First-principles data

α-quartz germanium oxide, Al–Y complex (Al_Ge–Y_Ge), ground-state structure at each charge state q by r2SCAN meta-GGA (remark: not checked against measurements) -> relaxation volume (charge 0) 18.0 Å³, slope of the formation energy with tensile biaxial strain in the (001) plane (charge 0) -131 meV/%, slope of the formation energy with tensile strain under uniaxial stress along [100] (charge 0, minimum over orientations) -115 meV/%, slope of the formation energy with tensile strain under uniaxial stress along [100] (charge 0, maximum over orientations) 17 meV/%
4H-carborundum [P6₃mc, No. 186], Sc–O complex (Sc_Si–Oᵢ), ground-state structure at each charge state q by r2SCAN meta-GGA (remark: the spin is unsure; not checked against measurements) -> relaxation volume (charge +1, Fermi level at the valence band top) 18.0 Å³, relaxation volume (charge +1, Fermi level at the conduction band bottom) 18.3 Å³, slope of the formation energy with tensile biaxial strain in the (001) plane (charge +1, Fermi level at the valence band top) -695 meV/%, slope of the formation energy with tensile strain under uniaxial stress along [100] (charge +1, Fermi level at the valence band top, minimum over orientations) -325 meV/%, slope of the formation energy with tensile strain under uniaxial stress along [100] (charge +1, Fermi level at the valence band top, maximum over orientations) -184 meV/%
wurtzite beryllium monoxide [P6₃mc, No. 186], Li–H complex (Li_Be–Hᵢ), ground-state structure at each charge state q by DD-r2SCAN (remark: the pair may not be bound; not checked against measurements) -> relaxation volume (charge -2, Fermi level at the valence band top) 12.4 Å³, relaxation volume (charge -2, Fermi level at the conduction band bottom) -3.9 Å³, slope of the formation energy with tensile biaxial strain in the (001) plane (charge -2, Fermi level at the valence band top) -416 meV/%, slope of the formation energy with tensile strain under uniaxial stress along [100] (charge -2, Fermi level at the valence band top, minimum over orientations) -164 meV/%, slope of the formation energy with tensile strain under uniaxial stress along [100] (charge -2, Fermi level at the valence band top, maximum over orientations) -153 meV/%
zinc-blende cadmium(II) telluride, B in an interstitial position, most stable configuration on the diffusion path by GGA-PBEsol (remark: not checked against measurements) -> relaxation volume (charge +3, Fermi level at the valence band top) 60.7 Å³, relaxation volume (charge +3, Fermi level at the conduction band bottom) 94.6 Å³